a mean-field microkinetic model on rev-vdW-DF2 (worse than guessing on published processes) run on thermal ALD of Ru on Ru(0001) from Ru(EtCp)(dmpd), then CH3CH2I, then H2, doses: 10 Pa for 2 s then 100 Pa for 10 s then 100 Pa for 10 s, with 5 s purges, dmpd: 2,4-dimethylpentadienyl (remark: this model missed its lab check; the model has no sink for the precursor's carbon, so any that stays limits growth; no growth of Ru, with solid C favoured; that may be false, as this functional puts deposition too far uphill; not yet steady) finished: net number of Ru atoms deposited per unit area per cycle at 100 °C = 0.00 atoms/nm², net number of Ru atoms deposited per unit area per cycle at 200 °C = 0.00 atoms/nm²